Formula  Case  Method  Remark  Initial-state Ga 1s binding-energy shift (relative to its element's mean in the defect-free film) [eV]  Initial-state Ga 1s binding-energy shift (relative to the same atom without the defect) [eV]
amorphous InGaZnO4 cooled from the melt at 270 K/ps  Ga atom (with a share of the trapped electrons; neighbours O at 1.84, 1.84 and 1.86 Å; nearest metal In at 2.57 Å; 3.54 Å from the defect) at interstitial H (charge -1; as a hydroxyl; nearest metals Zn at 2.6 Å, Zn at 2.7 Å, Zn at 2.8 Å, In at 2.9 Å and In at 3.3 Å)  r²SCAN  not checked against measurements; a learned potential made the glass; metals trap two of the electrons, and in HSE06 such forms are almost never as stable as charge +1; includes a lasting rearrangement of the glass; without the cell's charged background, about 0.2 eV higher per unit of positive charge; with the core hole its sign may differ  -0.28  -0.19